crystal	symmetry	case	theory	result
chalcopyrite CuAlSe2	-	-	DFT (r2SCAN)	upshift of the highest-wavenumber Raman line at 1% compressive linear strain 12.8 cm⁻¹
2H-AgCoO2	P63/mmc	-	r²SCAN+U	shear modulus G 60 GPa; modulus of elasticity 162 GPa
Ac2O2S	P-3m1	-	hybrid DFT (HSE06)	computed electronic band gap 4.12 eV
Ge2ON2	P6_3/m	temperature: 300	Boltzmann equation in PET-MAD, on a structure that the potential relaxed and DFT didn't	ratio of coherences' conductivity κC to total lattice thermal conductivity at 300 K (Boltzmann equation, machine-learned force field) 3.13 %; Γ_4ph/Γ_total of heat-carrying modes (300 K, BTE, ML potential) 6.2 %; thermal-conductivity-weighted median phonon mean free path at 300 K from the BTE with a machine-learning interatomic potential 80.7 nm; κph(300 K) along a from Boltzmann transport with a machine-learned force field 7.29 W/mK; lattice contribution to the thermal conductivity along b at 300 K (Boltzmann transport, ML interatomic potential) 7.29 W/mK; c-axis lattice thermal conductivity at 300 K from the Boltzmann transport equation with a machine-learned potential 48.07 W/mK